{"formula": "ZrV2O7", "sg": "Pa-3, No. 205", "case": "As_O (next to 1 V), sublattice concentration 1/28", "xc": "PBEsol", "net μ_spin per cell [μB]": 1, "highest spin moment of any atom [μB]": 0.350}
{"formula": "Ag7Cu", "sg": "P4/mmm", "case": "neutral Ag vacancy (site 2 of 4), 32-atom cell", "xc": "PBEsol", "DOS within ~0.4 eV of EF [states/eV per atom]": 0.284}
{"formula": "YInSe2", "sg": "R-3m, No. 166", "case": "neutral V_Y, 28 atoms per supercell, pure elements as reference", "xc": "PBEsol", "formation enthalpy [eV]": 5.9}
{"formula": "Cd3Hg2STe4", "sg": "R3m, No. 160", "xc": "HSE06", "computed electronic band gap [eV]": 0.6}
{"formula": "Sr2Sb2O2Te3", "sg": "C2/m, No. 12", "xc": "MACE-MPA-0+D3(BJ) (machine-learned potential)", "VRH shear modulus G [GPa]": 22.16, "aggregate Young's modulus Y (VRH) [GPa]": 55.84, "ω_max(Γ) of the simulation cell [cm^-1]": 575.5, "polycrystalline Poisson's ratio ν (Hill average)": 0.260, "longitudinal wave speed cL in a polycrystal [km s⁻¹]": 3.419, "speed of sound (shear waves, polycrystal) [km s⁻¹]": 1.947}
{"formula": "K2HgGeSe4", "sg": "I-42m, No. 121", "xc": "HSE06", "computed largest spacing between adjacent energy levels near the Fermi level [eV]": 2.502, "computed energy separation between the highest filled and lowest empty states [eV]": 2.502}
{"formula": "Ca4MgAg3", "sg": "P4/mmm, No. 123", "case": "neutral Mg_Ca, simulation box of 32 atoms", "xc": "HSE06", "DOS within ~0.4 eV of EF [states/eV per atom]": 0.590}
{"formula": "CrRh2", "sg": "P-62m, No. 189", "xc": "r2SCAN", "DOS within ~0.2 eV of EF [states/eV per atom]": 1.092}